Simulation summary

Q: What does HSE06 hybrid DFT give for Sm4Fe3TiO12 (space group P-1) (remark: 4f levels left out)?
A: The calculated band gap is 1.72 eV.

Task: estimate the r²SCAN+U result for LiCuFeF6 (space group Pc).
Answer: total magnetic moment per atom 0.44 μB per atom

Q: What does HSE06 hybrid DFT give for BaAg2As2 (space group I4/mmm)?
A: The calculated band gap is 0.00 eV.

Q: What does DFT (PBE) give for ZrFe3B2 (space group P6/mmm)?
A: The ρ_calc is 7.31 g/cm^3, the formation energy with respect to competing phases is 39 meV/atom, the atomisation energy per atom is 6.04 eV per atom and the DOS at the Fermi level is 0.77 per eV per atom.

Q: What does DFT (PBE) give for U3Si2 (space group Pbam)?
A: The ρ_calc is 13.27 g/cm^3, the formation energy with respect to competing phases is 106 meV/atom, the atomisation energy per atom is 5.80 eV per atom and the DOS at the Fermi level is 2.39 per eV per atom.
When U3Si2 (tetragonal, P4/mbm) is measured, the density is 12.2 g/cm³ (X-ray density).

Q: What does r2SCAN meta-GGA give for Li3SiBO5 (space group P1)?
A: The ρ_calc is 2.67 g/cm^3, the formation energy with respect to competing phases is 62 meV/atom and the atomisation energy per atom is 5.58 eV per atom.

Task: estimate the an optimally tuned hybrid (PBE-based) result for fluoroperovskite CsCaF3.
Answer: tuned short-range exact-exchange admixture 43.6 % and spread of the Wannier function used for tuning 1.30 Å²

Q: What does r2SCAN meta-GGA give for RbCaAs (space group P4/nmm)?
A: The ρ_calc is 3.16 g/cm^3.